DFT results

## InYSe2 in #166
SevenNet-l3i5 (machine-learned potential) results
bulk modulus: 29 GPa